## lanthanum indium selenide (LaInSe2) (Amm2)
HSEsol results
E_f: -1.57 eV atom⁻¹